First-principles data

At the r2SCAN level, the (102) surface of Cu3Al (Pmmn) shows a work function of 4.77 eV.
According to r2SCAN, the (01-15) surface of Fe6CoGe (R-3m) has a work function of 4.23 eV.
At the r2SCAN level, the (211) face of In1 Pt1 Ti6 (Pm-3, cubic) shows a work function of 3.77 eV.
According to r2SCAN, the (11-1) face of Fe6 Ga1 (C2/m, monoclinic) has a work function of 4.05 eV.